Simulation summary

At the HSE06 on r2SCAN geometries level, boron arsenide (BAs) [F-43m] ([11-2] shear on (111) at fixed hydrostatic p = 4 GPa, other σij relaxed, σ and ε taken with respect to the unsheared state at p) (remark: not checked against measurements; another distortion may set in much earlier) shows an ideal shear strength (estimated at the r2SCAN peak strain) of 23.7 GPa.
According to RPBE, Ag3Sn [Pmmn] (D0a with b < c < a, relaxed shear, slip plane (010), shear direction [100]) (remark: the same calculation in r2SCAN missed its lab check) has an ideal shear strength (first maximum of the true stress) of 1.94 GPa.
At the RPBE level, cobalt (Co) [P6_3/mmc] (under (10-10)[-12-10] shear, all other stress components relaxed) (remark: the same calculation in PBEsol missed its lab check; the functionals may not fail in the same way) shows an ideal shear strength (first maximum of the true stress) of 6.39 GPa.
According to RPBE, aluminum arsenide (AlAs) [F-43m] (under (111)[-1-12] shear, all other stress components relaxed) (remark: the same calculation in r2SCAN missed its lab check; in r2SCAN an instability sets in before the peak) has an ideal shear strength (first maximum of the true stress) of 10.1 GPa.
At the r2SCAN level, Ru2Al3 [I4/mmm] (Os2Al3 prototype, fully relaxed shear in the (010)[100] slip system) (remark: this method missed its lab check; in r2SCAN an instability sets in before the peak) shows an ideal shear strength (first maximum of the true stress) of 28.3 GPa and a τ_ideal/G of 0.204.
At the PBEsol level, SrF2 [Fm-3m] (fluorite-type structure, in shear on (001) along [110], other stresses relaxed) (remark: the same calculation in r2SCAN missed its lab check; in r2SCAN an instability sets in before the peak) shows an ideal shear strength (first maximum of the true stress) of 5.86 GPa.
According to RPBE, AuSn [P63/mmc] (NiAs-type structure, in shear on (0001) along [1-100], other stresses relaxed) (remark: the same calculation in r2SCAN missed its lab check) has an ideal shear strength (first maximum of the true stress) of 2.11 GPa.
At the PBEsol level, CoAl [Pm-3m] (in shear on (001) along [100], other stresses relaxed) (remark: the same calculation in r2SCAN missed its lab check) shows an ideal shear strength (first maximum of the true stress) of 28.0 GPa.
According to r2SCAN, ruthenium monosilicide (RuSi) [Pm-3m] (under (110)[1-10] shear, all other stress components relaxed) (remark: this method missed its lab check; in r2SCAN an instability sets in before the peak) has an ideal shear strength (first maximum of the true stress) of 21.9 GPa and a τ_ideal/G of 0.110.